Computed values

CdS (P63/mmc) / DFT-LDA (remark: doubtful: it includes the strain energy of another functional's geometry) / energy relative to the zinc blende structure 121.3 meV/atom
BN (P-6m2), P-6m2 symmetry prior to optimization / DFT-LDA (remark: doubtful: it includes the strain energy of another functional's geometry) / energy relative to the zinc blende structure 61.39 meV/atom
wurtzite ZnS / DFT (r2SCAN) / energy relative to the zinc blende structure 2.38 meV/atom
wurtzite BP (P63mc) / DFT (PBEsol) / energy relative to the zinc blende structure 9.62 meV/atom
wurtzite CdSe (P63mc) / PBE+D3 / energy relative to the zinc blende structure 2.00 meV/atom
ZnSe (P63/mmc) / DFT-LDA / energy relative to the zinc blende structure 282.9 meV/atom
2H-SiC (P63mc) / DFT (PBE) (remark: doubtful: it includes the strain energy of another functional's geometry) / energy relative to the zinc blende structure 2.77 meV/atom
HgS (P3121) / LAK (remark: doubtful: it includes the strain energy of another functional's geometry) / energy relative to the zinc blende structure 218.2 meV/atom
CdTe (P63/mmc) / DFT-LDA (remark: doubtful: it includes the strain energy of another functional's geometry) / energy relative to the zinc blende structure 142.5 meV/atom
wurtzite InSb, initial structure: wurtzite / r2SCAN+rVV10 / energy relative to the zinc blende structure 11.88 meV/atom